First-principles data

amorphous SiO2 with 4.1 OH per nm², band of the Si-O stretch of O bonded to two Si (mixed with the O-Si stretch of SiH3 bonded to O; one mode per cell) at the reacting site after the step O-H* + SiH3(NiPr2) → O-SiH3* + HNiPr2, 1.5 nm² cell
functional: rev-vdW-DF2
remark: such values missed their lab check in r2SCAN+rVV10; one small patch, and a learned potential made the glass; the product may have lower forms
harmonic wavenumber: 1081 cm-1

Si(100)-(2×1) with coadsorbed OH and H (one pair per dimer, all OH along one edge of the dimer row), gain peak (mostly the antisymmetric deformation of CH3 bonded to N) in the infrared difference spectrum (after less before, reacting groups only, field normal to the surface, 20 cm-1 line width) of the step O-H* + Hf(NEtMe)4 → O-Hf(NEtMe)3* + HNEtMe, in-plane cell area of 1.2 nm²
functional: r2SCAN+rVV10
remark: the product may have lower forms
harmonic wavenumber: 1498 cm-1

β-N₄Si₃ (space group P6₃/m), Hf substitutional on Si adjacent to a C substitutional on Si, charge +1, C1 symmetry, local vibrational mode: the 3rd highest of 3, in a phonon gap
functional: r²SCAN
remark: its lab check passed, but had no case like this; may lie within the host's longitudinal optical band
harmonic wavenumber: 755 cm-1

monoclinic HfO₂ (space group P2₁/c), N interstitial adjacent to a Ti substitutional on Hf, charge -1, at a 3-fold site of O, C1 symmetry, local vibrational mode: the only one, mainly a stretch of O-N
functional: r²SCAN
remark: its lab check passed, but had no case like this; the structure may be metastable in r2SCAN
harmonic wavenumber: 942 cm-1
harmonic wavenumber (¹⁵N in place of ¹⁴N at the defect's N): 925 cm-1
harmonic wavenumber (¹⁸O in place of ¹⁶O at an O 1.46 Å from the defect's N): 920 cm-1